DFT results

Cs2Pb2O3 (space group R-3m) | HSE06 | formation enthalpy -1.22 eV atom⁻¹
RbLi2As (space group R-3m) | PBEsol | formation enthalpy -0.57 eV atom⁻¹
NbFeIr6 (space group P-6m2) | PET-OMat-S (machine-learned potential) (remark: not the ground state) | formation enthalpy -0.29 eV atom⁻¹
GeHfO3 (space group R3m) | r²SCAN | formation enthalpy -2.65 eV atom⁻¹
HfTa3CN3 (space group Pm-3m) | r²SCAN | formation enthalpy -1.15 eV atom⁻¹
V4CN3 (space group P2/m) | HSE06 | formation enthalpy -0.98 eV atom⁻¹
TiSi (space group P63/mmc) | HSE06 | formation enthalpy -0.54 eV atom⁻¹ [measured: TiSi (orthorhombic, Pnma): formation enthalpy = -39.2 kcal/mol]
Mg3NbIr4 (space group P4/mmm) | HSE06 (remark: doubtful: it includes the strain energy of another functional's geometry) | formation enthalpy -0.64 eV atom⁻¹